First-principles data

DFT-PBE predicts that Co9NbTa2 (P-3m1, No. 164) (under biaxial strain of +2% in the (10-10) plane) has a lattice constant c of 6.418 Å, a density of 11.08 g/cm³, a mean distance to the nearest neighbour of 2.556 Å, a shortest distance from Ta to its first shell of neighbours of 2.556 Å, a longest distance from Ta to its first shell of neighbours of 2.619 Å and a strain normal to the (10-10) plane of -1.292 %.

DFT-PBE gives TiGe (F-43m) (remark: doubtful: the cell is unstable against strain in DFT) an elastic constant C11 of 51.92 GPa, an elastic constant C12 of 64.92 GPa and an elastic constant C44 of -11.59 GPa.

DFT-r2SCAN predicts that a sheet of ScBiSe2Te (remark: doubtful) has an ionization energy of 6.55 eV.

HSEsol predicts that PtSnHfSe6 (P3m1, No. 156) (under uniaxial strain of -1% in the [1-100] direction) (remark: doubtful: the step to a band edge, which was taken from another method's bands, may not hold here) has a calculated band gap of 0.22 eV.

PET-OMat-S (machine-learned potential) gives FeLuTe3 (Pm-3m, No. 221) (remark: without LO-TO splitting) a highest zone-center phonon of 198 cm⁻¹.

PW91 gives Hg5ZnSSe5 (Pm) (remark: doubtful: it includes the strain energy of another functional's geometry) a formation energy of -0.30 eV per atom.

DFT-PBEsol predicts that LuNaS2 (R-3m, No. 166) has a hole mass (harmonic mean over directions) of 0.477 m_e.

DFT-PBEsol gives Sb2AlP2As (P3m1) (remark: doubtful: it relaxed to a cell whose proportions differ from the given one's by over 8%) a volume of 27.6 Å³ per atom.